Simulation summary

Task: estimate the PET-OMat-S (machine-learned potential) result for Ga2Au2HfLa (P-6m2).
Answer: softest optical mode frequency at q = 0 (negative if unstable) 71.90 cm⁻¹

Q: What does PET-OMat-S (machine-learned potential) give for TiCrRu5Ir (Amm2) (at 12 GPa) (remark: without LO-TO splitting)?
A: The highest optical phonon frequency at Γ is 255 cm⁻¹.

Task: estimate the DFT-r2SCAN result for In4Ag2Sc (P4/mmm).
Answer: phonon-limited in-plane resistivity ρ_ab at 300 K 16.07 μΩ·cm, ρ_c (phonon-limited, 300 K) 19.02 μΩ·cm, EPC constant λ 0.366 and 300 K electron mean free path 10.58 nm

Task: estimate the DFT-PBEsol result for LaLiAuAg (R3m).
Answer: mean atomic volume 21.6 Å³ per atom